We ran r2SCAN with semicore states on a Zn atom (bonded to 4 O at 1.90 to 2.11 Å) in amorphous In-Zn mixed oxide with a molar In-to-Zn ratio of 1:5 (defect-free, quenched sample 3) (remark: such values missed their lab check; a learned potential made the glass) and found that its zinc-67 quadrupolar coupling C_Q is -26.5 MHz.

We ran DFT-r2SCAN on a Zn atom (neighbours O at 1.93, 1.96 and 1.96 Å; H at 1.84 Å; nearest metal In at 3.09 Å; 1.84 Å from the defect) at an O vacancy holding one H (charge +1; as H on metal; the missing O was bonded to 1 In and 3 Zn; nearest metals In at 1.8 Å, Zn at 2.1 Å, Zn at 2.2 Å, Zn at 2.2 Å and In at 3.3 Å) in amorphous In-Zn mixed oxide with a molar In-to-Zn ratio of 1:3 (remark: such values missed their lab check; a learned potential made the glass) and found that its zinc-67 quadrupolar coupling C_Q is 25.3 MHz and its EFG asymmetry parameter η is 0.34.

We ran HSE06 on r2SCAN geometries on a Zn atom (bonded to 4 O; 3.57 Å from the defect) at an O vacancy holding two H (charge 0; as two H on metals; the missing O was bonded to 1 In and 3 Zn; nearest metals Zn at 1.8 Å, In at 1.8 Å, Zn at 2.2 Å, Zn at 2.7 Å and In at 3.2 Å) in amorphous In-Zn oxide (In:Zn = 1:2) (remark: such values missed their lab check; a learned potential made the glass) and found that its zinc-67 quadrupolar coupling C_Q is 27.3 MHz.

When a Zn atom (bonded to 4 O at 1.85 to 2.09 Å) in amorphous Ga-Zn mixed oxide with a molar Ga-to-Zn ratio of 1:2 (defect-free, quenched sample 5) is calculated with LAK on r2SCAN geometries (remark: such values missed their lab check; a learned potential made the glass), the zinc-67 quadrupolar coupling C_Q is 27.9 MHz.

We ran DFT-r2SCAN on a Zn atom (bonded to 4 O; 3.54 Å from the defect) at an O vacancy holding two H (charge +2; as one H on metal and a hydroxyl; the missing O was bonded to 4 Zn; nearest metals Zn at 1.9 Å, Zn at 2.0 Å, Zn at 2.4 Å, Zn at 2.7 Å and Zn at 3.5 Å) in amorphous Ga-Zn mixed oxide with a molar Ga-to-Zn ratio of 1:5 (remark: such values missed their lab check; a learned potential made the glass) and found that its zinc-67 quadrupolar coupling C_Q is 7.5 MHz and its EFG asymmetry parameter η is 0.09.

When a Zn atom (bonded to 4 O; to 5 O without the defect; 2.56 Å from the defect) at an O vacancy (charge 0; the missing O was bonded to 1 In, 1 Ga and 2 Zn; nearest metals Ga at 1.6 Å, Zn at 1.7 Å, In at 2.1 Å, Zn at 2.6 Å and Ga at 3.3 Å) in amorphous In-Ga-Zn oxide (In:Ga:Zn = 1:1:4) is calculated with HSE06 on r2SCAN geometries (remark: such values missed their lab check; a learned potential made the glass), the zinc-67 quadrupolar coupling C_Q is 27.6 MHz.

We ran DFT-r2SCAN on a Zn atom (bonded to 4 O; 2.62 Å from the defect) at interstitial H (charge -1; as a hydroxyl; nearest metals Zn at 2.6 Å, Zn at 2.6 Å, Zn at 2.6 Å, Ga at 2.6 Å and Zn at 2.8 Å) in non-crystalline In–Ga–Zn oxide with [In]:[Ga]:[Zn] = 1:3:6 (remark: such values missed their lab check; a learned potential made the glass; it may ionize in a larger cell; metals trap two of the electrons, and in HSE06 such forms are almost never as stable as charge +1; includes a lasting rearrangement of the glass) and found that its zinc-67 quadrupolar coupling C_Q is -19.1 MHz and its EFG asymmetry parameter η is 0.72.

When a Zn atom (bonded to 5 O; to 4 O without the defect; 3.34 Å from the defect) at an O vacancy (charge +2; the missing O was bonded to 2 In and 2 Zn; nearest metals In at 2.1 Å, In at 2.2 Å, Zn at 2.4 Å, Zn at 2.7 Å and Zn at 3.3 Å) in amorphous In-Zn mixed oxide with a molar In-to-Zn ratio of 1:1 is calculated with LAK on r2SCAN geometries (remark: such values missed their lab check; a learned potential made the glass), the zinc-67 quadrupolar coupling C_Q is 16.6 MHz.

When a Zn atom (bonded to 4 O; 3.23 Å from the defect) at an O vacancy holding one H (charge +1; as H on metal; the missing O was bonded to 3 In and 1 Zn; nearest metals In at 2.1 Å, Zn at 2.4 Å, In at 2.6 Å, In at 2.7 Å and In at 3.0 Å) in amorphous In-Zn mixed oxide with a molar In-to-Zn ratio of 2:1 is calculated with LAK on r2SCAN geometries (remark: such values missed their lab check; a learned potential made the glass; includes a lasting rearrangement of the glass), the zinc-67 quadrupolar coupling C_Q is 17.9 MHz.

We ran LAK on r2SCAN geometries on a Zn atom (bonded to 4 O at 1.91 to 2.05 Å) in amorphous Ga-Zn mixed oxide with a molar Ga-to-Zn ratio of 2:1 (defect-free, quenched sample 8) (remark: such values missed their lab check; a learned potential made the glass; the sign means little, as η is near 1) and found that its zinc-67 quadrupolar coupling C_Q is -20.1 MHz.

We ran HSE06 on r2SCAN geometries on a Zn atom (bonded to 4 O; 2.90 Å from the defect) at interstitial H (charge +1; as a hydroxyl; nearest metals Zn at 2.4 Å, In at 2.7 Å, In at 2.7 Å, Zn at 2.9 Å and Zn at 3.0 Å) in non-crystalline In–Ga–Zn oxide with [In]:[Ga]:[Zn] = 2:1:3 (remark: such values missed their lab check; a learned potential made the glass; the sign means little, as η is near 1) and found that its zinc-67 quadrupolar coupling C_Q is 32.7 MHz.

We ran HSE06 on r2SCAN geometries on a Zn atom (bonded to 4 O; 2.89 Å from the defect) at an O vacancy holding one H (charge +1; as H on metal; the missing O was bonded to 3 In and 1 Zn; nearest metals In at 2.1 Å, In at 2.2 Å, Zn at 2.6 Å, In at 2.7 Å and Zn at 2.9 Å) in non-crystalline In–Ga–Zn oxide with [In]:[Ga]:[Zn] = 3:1:1 (remark: such values missed their lab check; a learned potential made the glass; the sign means little, as η is near 1) and found that its zinc-67 quadrupolar coupling C_Q is 20.9 MHz.